First-principles data

Within r2SCAN, CaSeO3 (calcium selenite) in P21/c (at a temperature of 300 K) is found to have a cubic anharmonicity of the forces at classical thermal amplitudes as a percentage of the harmonic term of 16, a percent of heat-carrying phonon scattering due to four-phonon processes of 10 and a coherence contribution to lattice thermal conductivity in percent of 13. Within r2SCAN+U, NiFeGaO4 in Imma (at a temperature of 300 K) is found to have a cubic anharmonicity of the forces at classical thermal amplitudes as a percentage of the harmonic term of 16, a percent of heat-carrying phonon scattering due to four-phonon processes of 3 and a coherence contribution to lattice thermal conductivity in percent of 2. CaVO2 in R-3m (at a temperature of 300 K) was studied in r2SCAN+U, where its cubic anharmonicity of the forces at classical thermal amplitudes as a percentage of the harmonic term equals 15, its percent of heat-carrying phonon scattering due to four-phonon processes equals 5 and its coherence contribution to lattice thermal conductivity in percent equals 0.00. AgCrF6 in P-1 (at a temperature of 300 K) was studied in r2SCAN+U, where its cubic anharmonicity of the forces at classical thermal amplitudes as a percentage of the harmonic term equals 19, its percent of heat-carrying phonon scattering due to four-phonon processes equals 19 and its coherence contribution to lattice thermal conductivity in percent equals 8. InGa3O6 in Cm (at 600 K) was studied in r2SCAN, where its cubic anharmonicity of the forces at classical thermal amplitudes as a percentage of the harmonic term equals 21, its percent of heat-carrying phonon scattering due to four-phonon processes equals 21 and its coherence contribution to lattice thermal conductivity in percent equals 29. Within r2SCAN, Fe3Ga4 in C2/m (at a temperature of 300 K) is found to have a cubic anharmonicity of the forces at classical thermal amplitudes as a percentage of the harmonic term of 17, a percent of heat-carrying phonon scattering due to four-phonon processes of 7 and a coherence contribution to lattice thermal conductivity in percent of 21. Y3VO6 in R-3 (at a temperature of 300 K) was studied in r2SCAN+U, where its cubic anharmonicity of the forces at classical thermal amplitudes as a percentage of the harmonic term equals 14, its percent of heat-carrying phonon scattering due to four-phonon processes equals 3 and its coherence contribution to lattice thermal conductivity in percent equals 14. TeO3 (tellurium(VI) oxide) in Pnma (at a temperature of 300 K) was studied in r2SCAN, where its cubic anharmonicity of the forces at classical thermal amplitudes as a percentage of the harmonic term equals 13, its percent of heat-carrying phonon scattering due to four-phonon processes equals 2 and its coherence contribution to lattice thermal conductivity in percent equals 1. Within r2SCAN, PtIn6Ge2O9 in Fm-3m (at a temperature of 300 K) is found to have a cubic anharmonicity of the forces at classical thermal amplitudes as a percentage of the harmonic term of 15, a percent of heat-carrying phonon scattering due to four-phonon processes of 19 and a coherence contribution to lattice thermal conductivity in percent of 21. Within r2SCAN, La2PdO4 in P4/ncc (at a temperature of 300 K) is found to have a cubic anharmonicity of the forces at classical thermal amplitudes as a percentage of the harmonic term of 18, a percent of heat-carrying phonon scattering due to four-phonon processes of 3 and a coherence contribution to lattice thermal conductivity in percent of 5. Within r2SCAN, Mg3Ti2O7 in Cmc21 (at 600 K) is found to have a cubic anharmonicity of the forces at classical thermal amplitudes as a percentage of the harmonic term of 20, a percent of heat-carrying phonon scattering due to four-phonon processes of 18 and a coherence contribution to lattice thermal conductivity in percent of 54. CsTmCoS3 in Cmcm (at a temperature of 300 K) was studied in r2SCAN+rVV10, where its cubic anharmonicity of the forces at classical thermal amplitudes as a percentage of the harmonic term equals 20, its percent of heat-carrying phonon scattering due to four-phonon processes equals 13 and its coherence contribution to lattice thermal conductivity in percent equals 3. ZnAl2S4 (zinc aluminum sulfide) in I-4 (at a temperature of 300 K) was studied in r2SCAN, where its cubic anharmonicity of the forces at classical thermal amplitudes as a percentage of the harmonic term equals 17, its percent of heat-carrying phonon scattering due to four-phonon processes equals 7 and its coherence contribution to lattice thermal conductivity in percent equals 0.00. Within r2SCAN+rVV10, MnZrTe3 in P21/m (at a temperature of 300 K) is found to have a cubic anharmonicity of the forces at classical thermal amplitudes as a percentage of the harmonic term of 18, a percent of heat-carrying phonon scattering due to four-phonon processes of 6 and a coherence contribution to lattice thermal conductivity in percent of 9. Within r2SCAN, TaPtGa in F-43m (at 600 K) is found to have a cubic anharmonicity of the forces at classical thermal amplitudes as a percentage of the harmonic term of 18, a percent of heat-carrying phonon scattering due to four-phonon processes of 8 and a coherence contribution to lattice thermal conductivity in percent of 1. BaMn2AsP in I4mm (at a temperature of 600 K) was studied in r2SCAN, where its cubic anharmonicity of the forces at classical thermal amplitudes as a percentage of the harmonic term equals 28, its percent of heat-carrying phonon scattering due to four-phonon processes equals 21 and its coherence contribution to lattice thermal conductivity in percent equals 5.